Computed values

| crystal | space group | theory | excess of the least direct gap over the band gap by HSE06 with spin-orbit coupling [eV] | narrowing of HSE06's band gap by spin-orbit coupling [eV] |
|---|---|---|---|---|
| monoclinic GeSe2S | P2_1/c | HSE06 with spin-orbit coupling | 0.16 | 0.00 |
| Ag2ZnSiS4 | P1 | HSE06 with spin-orbit coupling | 0.04 | 0.02 |